First-principles data

formula, system, functional, remark, result
Ga dangling bond (backed by two As and one O) with Si in place of the Ga near the interface of Al2O3 on Ga-terminated GaAs(001), "0.5 Å inside GaAs from interface 2, where its bottom cation-terminated (001) surface meets Al2O3", TASK, one site in one model; one charge is only metastable; includes a wider rearrangement of the stack; the same calculation in HSE06 missed its lab check, "ε(0/-1) − E_VBM, GaAs 2.27 eV"
P vacancy point defect near the junction of GaAs(001) and In0.5Ga0.5P lattice-coherent with it in the plane, "3.5 Å deep in In0.5Ga0.5P from interface 1, site coordinated by 2 Ga and 2 In", HISS, one site in one model; a metastable level in HSE06; includes a wider rearrangement of the stack; not converged with the cell's size; the same calculation in HSE06 missed its lab check, "ε(-2/-3) − E_VBM, GaAs 1.51 eV"